First-principles data

Mn-Fe-Al compound Mn₄FeAl₅ in P4/mmm, tetragonal
functional: GGA-PBEsol
ΔEf: -0.25 eV atom⁻¹

Mg-Zr-Ru-Rh compound MgZrRuRh in P4mm, tetragonal
functional: HSEsol
mean density of states in a window of roughly ±0.4 eV centred on EF: 0.324 states/eV per atom

Sr3LaTaAl3O12 in Amm2
functional: r²SCAN
mean density of states in a window of roughly ±0.4 eV centred on EF: 0.425 states/eV per atom

Cu-Ni-Al compound Cu₂NiAl₃ in P4/mmm, tetragonal
functional: PET-OMat-S (machine-learned potential)
volume per atom: 12.8 Å³/atom

tin zirconium oxide SnZrO₃ in P4mm, tetragonal
functional: TASK
directional harmonic mean hole mass ⟨1/mh*⟩⁻¹: 0.562 m₀

mercury zinc telluride HgZnTe₂ in I-42d, tetragonal, (110) surface plane, t_film = 13.4 Å
functional: HSE12s
theoretical bandgap: 1.67 eV

TlHgInBr₅Cl in P1, triclinic
functional: GGA-PBEsol
remark: doubtful: this method may have relaxed the cell to another structure than the given one
directional harmonic mean hole mass ⟨1/mh*⟩⁻¹: 0.797 m₀
GH: 4.88 GPa
Young's modulus E in the Hill approximation: 13.34 GPa

Ge₃Si in Pmc2₁, orthorhombic, (010) surface plane, 20.6 Å thick hydrogen-passivated film
functional: r²SCAN
CBM depth below vacuum: 3.64 eV

MgC₂O₄ in P2₁/c, monoclinic, neutral O vacancy (3-fold site), 28-atom supercell, referenced to the pure elements
functional: AM05
remark: doubtful: it includes the strain energy of another functional's geometry
formation energy: 5.33 eV

Cu₂HgSiS₂Se₂ in Fmm2, orthorhombic, (110) surface plane, t_film = 13.9 Å
functional: HSE
theoretical bandgap: 0.78 eV

Sr-Mg-Au compound SrMgAu₅ in I-4m2, tetragonal
functional: PET-OMAD-S (machine-learned potential)
bulk modulus: 98 GPa

Ru-Ir-Co compound Ru₂Ir₃Co₂ in C2/m, monoclinic, (100) surface plane, t_film = 4.3 Å
functional: r²SCAN
average nearest-neighbor distance: 2.518 Å
slab thickness d between the centres of the outermost atoms: 3.415 Å
shortest interatomic distance: 2.507 Å

Sn₄S₇Te in Pm, monoclinic
functional: r2SCAN+D3(BJ)
lattice parameter along the a axis: 6.423 Å
b-axis length: 3.721 Å
c: 12.21 Å

scandium gallium chromium oxide ScGa₂CrO₆ in R3, rhombohedral
functional: r²SCAN
elastic stiffness constant C44: 89.57 GPa
maximum site-projected spin moment: 2.579 μ_B
Hill-averaged Poisson ratio: 0.309
aggregate compressional wave velocity VP: 7.878 km/s
isotropic aggregate VS: 4.140 km/s
elastic Debye temperature θD: 635.7 K

In3B2P2As3 in Cm
functional: r2SCAN+SOC
mean density of states in a window of roughly ±0.4 eV centred on EF: 0.041 states/eV per atom

manganese cobalt oxide Mn₂CoO₆, free-standing 2D crystal
functional: HSE
E_vac − E_VBM: 9.57 eV

potassium vanadium oxide K₃VO₄ in I-42m, tetragonal, (100) surface plane, t_film = 5.6 Å
functional: BLYP
remark: doubtful
theoretical bandgap: 3.26 eV

Ti2Co3NiSi4 in C222
functional: HSE
volume per atom: 12.4 Å³/atom

copper gallium germanide CuGaGe in F-43m, cubic, (110) surface plane, t_film = 4.1 Å
functional: HSE
theoretical bandgap: 0.00 eV

Al₅PNAsSb₂ in Cm, monoclinic
functional: r²SCAN
mean separation ⟨d⟩ between phosphorus and its 4 closest neighbors: 2.410 Å
mean separation ⟨d⟩ between nitrogen and its 4 closest neighbors: 2.051 Å

Pt5SSe9 in P3m1
functional: r2SCAN+D3(BJ)
mean density of states in a window of roughly ±0.4 eV centred on EF: 0.203 states/eV per atom

Zr₂PS₂ in R-3m, rhombohedral, C on the S site, substitution level 1/14
functional: rVV10
mean density of states in a window of roughly ±0.4 eV centred on EF: 0.292 states/eV per atom

Ti-Ni-Al compound TiNi₃Al₆ in Amm2, orthorhombic
functional: MACE-MPA-0 (machine-learned potential)
volume per atom: 13.7 Å³/atom

Ag-Al compound Ag₆Al in C2/m, monoclinic, Au on the Ag site (next to 11 Ag and 1 Al), substitution level 1/24
functional: HSE12s
mean density of states in a window of roughly ±0.4 eV centred on EF: 0.235 states/eV per atom

chromium gold selenide Cr₂AuSe₄ in Fd-3m, cubic
functional: r²SCAN
elastic stiffness constant C44: 23.56 GPa
maximum site-projected spin moment: 3.019 μ_B
Hill-averaged Poisson ratio: 0.388

Hf-Zr-Co compound HfZr₄Co₅ in P4/mmm, tetragonal, Y on the Zr site (site 1 of 2), substitution level 1/16
functional: r²SCAN
mean density of states in a window of roughly ±0.4 eV centred on EF: 0.540 states/eV per atom
DOS spin polarization near EF: 57.37 %

Ti2Co in Fd-3m
functional: GGA-PBEsol
ΔEf: -0.31 eV atom⁻¹

Cu₁₀Sn₅Te₁₃I₂ in P1, triclinic, closely spaced impurity pair
functional: r²SCAN
remark: doubtful: the average over energy may be far from the value at the Fermi level itself, and can even change the other way
mean density of states in a window of roughly ±0.4 eV centred on EF: 0.293 states/eV per atom

Ca-Rh-Pt-Ga compound CaRhPtGa₂ in P4/nmm, tetragonal, (100) surface plane, t_film = 6.4 Å
functional: GGA-PBEsol
remark: doubtful
mean density of states in a window of roughly ±0.2 eV centred on EF: 0.366 states/eV per atom

Ge₃SeTe₂ in P3m1, trigonal, (11-20) surface plane, t_film = 6.1 Å
functional: GGA-PBEsol
CBM depth below vacuum: 4.36 eV

Hf-Co-Zn compound Hf₅CoZn₄ in P4/mmm, tetragonal, (110) surface plane, t_film = 4.6 Å
functional: r²SCAN
mean density of states in a window of roughly ±0.2 eV centred on EF: 0.986 states/eV per atom

hafnium gallium carbide Hf₂GaC in R3m, rhombohedral, neutral Ga on the C site, 28-atom supercell
functional: HSE
mean density of states in a window of roughly ±0.4 eV centred on EF: 0.311 states/eV per atom